Computed values

formula  case  method  remark  Bader charge on O in the ground state [e]  Bader charge of O with the core hole (hole charge included) [e]  adsorbate's uptake of Bader electrons in response to core ionisation (overstates the charge transfer)
HfO₂(001) (monoclinic, fluorinated, bridging F: 7.6 nm⁻²)  O atom (bonded to H and C; donating an H bond to O) of intact adsorbed acetic acid, coverage 0.95 × 10¹⁴ cm⁻²  r2SCAN on r2SCAN+rVV10 geometries  one of several forms of this termination; the surface is metastable, as it has a lower form  -1.22  -0.70  0.16